With MS-PBEl, we obtain for TaTi₃P₂ (I4mm) an E_f of -0.92 eV/atom.

Calculations on Cu3In2Ge (Amm2) with DFT-PBEsol yield an E_f of 0.14 eV/atom.

Experimentally, KHgBr3 (phase not stated) has a formation enthalpy of -550.2 kJ/mol. Calculations on KHgBr₃ (Pm-3m) with DFT-PBEsol yield an E_f of -1.05 eV/atom.

Calculations on TaMoSi₃C₅ (P3m1) with PET-MAD-S 1.6 (machine-learned potential) yield an E_f of -0.04 eV/atom.